Simulation summary

| compound | space group | case | functional | remark | result |
|---|---|---|---|---|---|
| reaction TiCpCl* → TiCl* + (Cp)* on Si-terminated C49-TiSi2(021) (axes a < c < b) | - | - | harmonic transition-state theory on rev-vdW-DF2 | this method missed its lab check on barriers; the surface itself rearranges; the barrier may be far too high, as the path may not begin at the reactant's lowest pose; DFT didn't follow the whole path | base-10 logarithm of the forward reaction rate constant in s⁻¹ at 200 °C -1.0; base-10 logarithm of the forward reaction rate constant in s⁻¹ at 300 °C 1.6; base-10 logarithm of the forward reaction rate constant in s⁻¹ at 400 °C 3.4 |
| In2 Li1 Ru1 | Fm-3m, cubic | - | r²SCAN | not checked against measurements | Li s contribution to the projected density of states at the Fermi level 1 %; Li-p fraction of the projected DOS at the Fermi energy 1 %; Ru s contribution to the projected density of states at the Fermi level 3 %; Ru-p fraction of the projected DOS at the Fermi energy 2 %; Ru d-orbital share of the PDOS at E_F 58 %; In s contribution to the projected density of states at the Fermi level 3 % |
| wurtzite-structure AlN containing 16.7 at.% zinc and 16.7 at.% germanium relative to total cations | - | cell and ions relaxed to zero stress, one Al32Zn8Ge8N48 SQS cell, single ferroelectric domain | LDA | not checked against measurements | 33 component of the piezoelectric stress tensor e 1.22 C m⁻²; 31 component of the piezoelectric stress tensor e -0.57 C m⁻²; 15 component of the piezoelectric stress tensor e -0.37 C m⁻²; effective piezoelectric stress coefficient e31,f of a clamped film -0.92 C m⁻² |
| surface reaction cyclo[C(CHC)CHCHCHCH](ads) → cyclo[C(CHC)CCHCHCH](ads) + H(ads) on Ir(111) | - | - | RPBE//rev-vdW-DF2 | not checked against measurements | energy of reaction with all species adsorbed separately 0.58 eV |